DFT results

intermetallic Pt8Ni [I4/mmm, #139] by r2SCAN+rVV10 => formation enthalpy -0.04 eV/atom